trigonal GeC (space group P3m1) | HSE03 | theoretical band gap 2.47 eV
β-Sn3N4 (space group P63/m) | HSE06 hybrid DFT | theoretical band gap 1.38 eV [experimental value: Sn3N4 (γ, spinel, Fd-3m): band gap = 1.55 eV]
orthorhombic Zr<sub>3</sub>Ti<sub>4</sub>N<sub>7</sub> (space group Immm), under biaxial strain of -1% in the (100) plane | DFT (PBEsol) | theoretical band gap 0.00 eV
Ti2TaNbSi2Ge2 (space group Pmm2), +1% biaxial strain in the (010) plane | DFT (PBEsol) | theoretical band gap 0.00 eV
TaTiS2Se2 (space group P3m1) | PBE+D3(BJ) | theoretical band gap 0.00 eV
L10 AgAu, uniaxial strain ε = -1% along [100] | DFT (PBEsol) | theoretical band gap 0.00 eV
rhombohedral NaCu<sub>3</sub>O<sub>2</sub> (space group R-3m), at 10 GPa | HSE06 hybrid DFT | theoretical band gap 2.86 eV
tetragonal Fe<sub>2</sub>CoNi (space group P4mm) | RPBE | theoretical band gap 0.00 eV